DFT (PBEsol) gives pseudomorphic Ag/TiC(100) with a clean substrate surface (remark: the same calculation in r2SCAN+rVV10 missed its lab check on wetting) a ΔEf (ML 1) per atom vs. unstrained bulk metal, negative for wetting of 0.50 eV, a ΔEf (ML 2) per atom vs. unstrained bulk metal of -0.42 eV, a ΔEf (ML 3) per atom vs. unstrained bulk metal of 0.11 eV, an areal energy cost of depositing the first monolayer from the bulk metal (negative if favorable) of 0.87 J/m² and an adsorption energy per atom of the first monolayer, free-atom reference (positive = exothermic) of 2.58 eV.

DFT (PBEsol) gives Co on Pt(110) in pseudomorphic registry (remark: the same calculation in r2SCAN+rVV10 missed its lab check on wetting) a ΔEf (ML 1) per atom vs. unstrained bulk metal, negative for wetting of -0.02 eV, an areal energy cost of depositing the first monolayer from the bulk metal (negative if favorable) of -0.03 J/m², an adsorption energy per atom of the first monolayer, free-atom reference (positive = exothermic) of 5.84 eV and an energy cost per atom of placing the first monolayer in the second layer, with the substrate's top layer above it of 0.11 eV.

r²SCAN+rVV10 predicts that Al on Pd(100) in pseudomorphic registry (remark: this method missed its lab check on wetting; the slab's magnetism may be an artefact) has a ΔEf (ML 1) per atom vs. unstrained bulk metal, negative for wetting of -1.26 eV, a ΔEf (ML 2) per atom vs. unstrained bulk metal of -0.24 eV, a ΔEf (ML 3) per atom vs. unstrained bulk metal of 0.00 eV, an areal energy cost of depositing the first monolayer from the bulk metal (negative if favorable) of -2.66 J/m², an adsorption energy per atom of the first monolayer, free-atom reference (positive = exothermic) of 5.00 eV and an energy cost per atom of placing the first monolayer in the second layer, with the substrate's top layer above it of -1.20 eV.

RPBE predicts that Rh on Fe(110) in pseudomorphic registry (remark: the same calculation in r2SCAN+rVV10 missed its lab check on wetting) has a ΔEf (ML 1) per atom vs. unstrained bulk metal, negative for wetting of 0.06 eV, a ΔEf (ML 2) per atom vs. unstrained bulk metal of 0.57 eV, a ΔEf (ML 3) per atom vs. unstrained bulk metal of 0.46 eV, an areal energy cost of depositing the first monolayer from the bulk metal (negative if favorable) of 0.16 J/m² and an adsorption energy per atom of the first monolayer, free-atom reference (positive = exothermic) of 4.93 eV.

DFT (PBEsol) gives a pseudomorphic Os overlayer on bare WC(0001)-W (remark: the same calculation in r2SCAN+rVV10 missed its lab check on wetting) a ΔEf (ML 1) per atom vs. unstrained bulk metal, negative for wetting of -0.06 eV, a ΔEf (ML 2) per atom vs. unstrained bulk metal of 0.58 eV, a ΔEf (ML 3) per atom vs. unstrained bulk metal of 0.16 eV, an areal energy cost of depositing the first monolayer from the bulk metal (negative if favorable) of -0.12 J/m² and an adsorption energy per atom of the first monolayer, free-atom reference (positive = exothermic) of 9.52 eV.

rev-vdW-DF2 predicts that pseudomorphic Ru/TiC(100) with a clean substrate surface (remark: the same calculation in r2SCAN+rVV10 missed its lab check on wetting) has a ΔEf (ML 1) per atom vs. unstrained bulk metal, negative for wetting of 1.16 eV, a ΔEf (ML 2) per atom vs. unstrained bulk metal of 0.03 eV, a ΔEf (ML 3) per atom vs. unstrained bulk metal of 0.67 eV, an areal energy cost of depositing the first monolayer from the bulk metal (negative if favorable) of 2.00 J/m² and an adsorption energy per atom of the first monolayer, free-atom reference (positive = exothermic) of 6.00 eV.

DFT (PBEsol) predicts that Ti on Pd(111) in pseudomorphic registry (remark: the same calculation in r2SCAN+rVV10 missed its lab check on wetting) has a ΔEf (ML 1) per atom vs. unstrained bulk metal, negative for wetting of -0.30 eV, a ΔEf (ML 2) per atom vs. unstrained bulk metal of -0.08 eV, a ΔEf (ML 3) per atom vs. unstrained bulk metal of 0.13 eV, an areal energy cost of depositing the first monolayer from the bulk metal (negative if favorable) of -0.73 J/m², an adsorption energy per atom of the first monolayer, free-atom reference (positive = exothermic) of 6.12 eV and an energy cost per atom of placing the first monolayer in the second layer, with the substrate's top layer above it of -1.21 eV.

DFT (PBEsol) gives Mo on Al(100) in pseudomorphic registry (remark: the same calculation in r2SCAN+rVV10 missed its lab check on wetting) a ΔEf (ML 1) per atom vs. unstrained bulk metal, negative for wetting of 1.17 eV, an areal energy cost of depositing the first monolayer from the bulk metal (negative if favorable) of 2.33 J/m², an adsorption energy per atom of the first monolayer, free-atom reference (positive = exothermic) of 5.95 eV and an energy cost per atom of placing the first monolayer in the second layer, with the substrate's top layer above it of -1.01 eV.

r²SCAN+rVV10 gives pseudomorphic Ru on Rh(100) (remark: this method missed its lab check on wetting) a ΔEf (ML 1) per atom vs. unstrained bulk metal, negative for wetting of 0.48 eV, a ΔEf (ML 2) per atom vs. unstrained bulk metal of -0.01 eV, a ΔEf (ML 3) per atom vs. unstrained bulk metal of 0.17 eV, an areal energy cost of depositing the first monolayer from the bulk metal (negative if favorable) of 1.06 J/m², an adsorption energy per atom of the first monolayer, free-atom reference (positive = exothermic) of 6.19 eV and an energy cost per atom of placing the first monolayer in the second layer, with the substrate's top layer above it of -0.51 eV.

DFT (PBEsol) predicts that pseudomorphic Ir/TiC(100) with a clean substrate surface (remark: the same calculation in r2SCAN+rVV10 missed its lab check on wetting) has a ΔEf (ML 1) per atom vs. unstrained bulk metal, negative for wetting of 0.98 eV, a ΔEf (ML 2) per atom vs. unstrained bulk metal of 0.30 eV, a ΔEf (ML 3) per atom vs. unstrained bulk metal of 0.48 eV, an areal energy cost of depositing the first monolayer from the bulk metal (negative if favorable) of 1.68 J/m² and an adsorption energy per atom of the first monolayer, free-atom reference (positive = exothermic) of 7.40 eV.

r²SCAN+rVV10 predicts that Ni on Pd(100) in pseudomorphic registry (remark: this method missed its lab check on wetting; the slab's magnetism may be an artefact) has a ΔEf (ML 1) per atom vs. unstrained bulk metal, negative for wetting of 0.32 eV, a ΔEf (ML 2) per atom vs. unstrained bulk metal of 0.10 eV, an areal energy cost of depositing the first monolayer from the bulk metal (negative if favorable) of 0.68 J/m², an adsorption energy per atom of the first monolayer, free-atom reference (positive = exothermic) of 4.53 eV and an energy cost per atom of placing the first monolayer in the second layer, with the substrate's top layer above it of -0.47 eV.

DFT (PBEsol) predicts that Au on V(100) in pseudomorphic registry (remark: the same calculation in r2SCAN+rVV10 missed its lab check on wetting) has a ΔEf (ML 1) per atom vs. unstrained bulk metal, negative for wetting of -0.97 eV, a ΔEf (ML 2) per atom vs. unstrained bulk metal of -0.08 eV, a ΔEf (ML 3) per atom vs. unstrained bulk metal of 0.06 eV, an areal energy cost of depositing the first monolayer from the bulk metal (negative if favorable) of -1.77 J/m², an adsorption energy per atom of the first monolayer, free-atom reference (positive = exothermic) of 4.70 eV and an energy cost per atom of placing the first monolayer in the second layer, with the substrate's top layer above it of 1.35 eV.

r²SCAN+rVV10 predicts that Os on Zr(0001) in pseudomorphic registry (remark: this method missed its lab check on wetting; the slab's magnetism may be an artefact) has a ΔEf (ML 1) per atom vs. unstrained bulk metal, negative for wetting of 0.95 eV, a ΔEf (ML 2) per atom vs. unstrained bulk metal of 1.99 eV, a ΔEf (ML 3) per atom vs. unstrained bulk metal of 1.29 eV, an areal energy cost of depositing the first monolayer from the bulk metal (negative if favorable) of 1.68 J/m², an adsorption energy per atom of the first monolayer, free-atom reference (positive = exothermic) of 7.61 eV and an energy cost per atom of placing the first monolayer in the second layer, with the substrate's top layer above it of -0.79 eV.

DFT (PBEsol) predicts that Ir on Rh(110) in pseudomorphic registry (remark: the same calculation in r2SCAN+rVV10 missed its lab check on wetting) has a ΔEf (ML 1) per atom vs. unstrained bulk metal, negative for wetting of 0.31 eV, a ΔEf (ML 2) per atom vs. unstrained bulk metal of -0.11 eV, a ΔEf (ML 3) per atom vs. unstrained bulk metal of 0.08 eV, an areal energy cost of depositing the first monolayer from the bulk metal (negative if favorable) of 0.49 J/m², an adsorption energy per atom of the first monolayer, free-atom reference (positive = exothermic) of 8.07 eV and an energy cost per atom of placing the first monolayer in the second layer, with the substrate's top layer above it of -0.39 eV.

DFT (PBEsol) predicts that Mo on W(110) in pseudomorphic registry (remark: the same calculation in r2SCAN+rVV10 missed its lab check on wetting) has a ΔEf (ML 1) per atom vs. unstrained bulk metal, negative for wetting of -0.18 eV, a ΔEf (ML 2) per atom vs. unstrained bulk metal of -0.01 eV, a ΔEf (ML 3) per atom vs. unstrained bulk metal of -0.01 eV, an areal energy cost of depositing the first monolayer from the bulk metal (negative if favorable) of -0.40 J/m², an adsorption energy per atom of the first monolayer, free-atom reference (positive = exothermic) of 7.29 eV and an energy cost per atom of placing the first monolayer in the second layer, with the substrate's top layer above it of 0.15 eV.

RPBE predicts that Ti on Mo(110) in pseudomorphic registry (remark: the same calculation in r2SCAN+rVV10 missed its lab check on wetting) has a ΔEf (ML 1) per atom vs. unstrained bulk metal, negative for wetting of -0.45 eV, a ΔEf (ML 2) per atom vs. unstrained bulk metal of 0.09 eV, an areal energy cost of depositing the first monolayer from the bulk metal (negative if favorable) of -1.00 J/m², an adsorption energy per atom of the first monolayer, free-atom reference (positive = exothermic) of 5.26 eV and an energy cost per atom of placing the first monolayer in the second layer, with the substrate's top layer above it of 0.15 eV.